Computed values

At the DFT (PBEsol) level, Be₄Te₃Se (space group Amm2) (+3% biaxial strain in the (010) plane, other dimensions held) shows a min. optical phonon freq. at Γ (imag. as negative) of 34.57 1/cm. According to DFT (PBEsol), CsBe2BO3F2 (space group R32) (remark: without LO-TO splitting) has a highest-frequency Γ mode without LO–TO splitting of 1282 1/cm. At the PET-OMAD-S (machine-learned potential) level, MgV₂S₂O₄ (space group C2/m) shows a V/N of 15.3 Å3/atom. At the r2SCAN+D3(BJ) level, GeSeS (space group P2/m) shows a V/N of 21.4 Å3/atom. At the DFT (PBEsol) level, LaPd₄Pt (space group Cmmm) shows a polycrystalline longitudinal sound velocity of 4.548 km/s, a v_t (polycrystal) of 2.285 km/s and a Debye temperature derived from elastic moduli of 291.2 K. At the PBEsol+DMFT level, HfVN₂ (space group Pmmn) (remark: not the ground state) shows a largest long-lived d-shell local moment in the paramagnetic state of 1.496 μ_B, a largest instantaneous d-shell magnetic moment of 2.188 μ_B and a m*/m_band of 3.466. According to MS-PBEl, MgSc₂Pd₃ (space group P4/mmm) (remark: doubtful) has an electronic DOS in a window of about ±0.2 eV centered on the Fermi energy of 0.469 states/eV per atom. According to r2SCAN+rVV10, Cs₂Hg₃Zr₂S₈ (space group P1̄) has a ΔH_f of -1.15 eV atom⁻¹. At the r2SCAN meta-GGA level, SiGe₂ (space group Imm2) (remark: without LO-TO splitting) shows a highest-frequency Γ mode without LO–TO splitting of 410 1/cm. At the DFT (PBEsol) level, BaTi2As2O (space group P4/mmm) shows an electronic DOS in a window of about ±0.4 eV centered on the Fermi energy of 0.587 states/eV per atom. At the PET-OMAD-S (machine-learned potential) level, SnSi₃Ge₆ (space group Cm) shows a V/N of 22.9 Å3/atom. According to r2SCAN meta-GGA, ZnCrP₂O₇ (space group P1) has a largest local spin magnetic moment μ_spin of 3.352 μ_B. According to DFT-LDA, Sc₅AlN₆ (space group Cmmm) (remark: doubtful: the gap is so narrow that the bands may be crossed or inverted) has a calculated E_g^dir of 0.093 eV. According to r2SCAN meta-GGA, Pb₄Se₃Te (space group Pmmm) has a min. optical phonon freq. at Γ (imag. as negative) of -32.61 1/cm. According to SevenNet-0 (machine-learned potential), thortveitite-type Co₂As₂O₇ (at 15 GPa) (remark: without LO-TO splitting) has a highest-frequency Γ mode without LO–TO splitting of 915 1/cm. According to PET-OMAD-S (machine-learned potential), Mg₂CdZnO₄ (space group R3m) has a c44 of 75.44 GPa, a VRH Poisson's ratio of 0.277, a polycrystalline longitudinal sound velocity of 6.698 km/s, a v_t (polycrystal) of 3.720 km/s and a Debye temperature derived from elastic moduli of 566.4 K.